{"compound": "CdGePAs", "space_group": "Cc, #9", "method": "r²SCAN", "cell parameter a [Å]": 8.301, "lattice parameter b [Å]": 8.304, "cell parameter along the c axis [Å]": 6.871, "∠(a, c) of the conventional cell [degrees]": 126.5}
{"compound": "As2S5", "space_group": "C2/c", "system": "Sn substituting for As, 1 in 8", "method": "r2SCAN+D3(BJ)", "cell parameter a [Å]": 14.47, "lattice parameter b [Å]": 8.507, "cell parameter along the c axis [Å]": 6.376, "mean dopant–neighbour distance over the 3 closest atoms [Å]": 2.456, "relative variation of the volume per atom [%]": 2.209}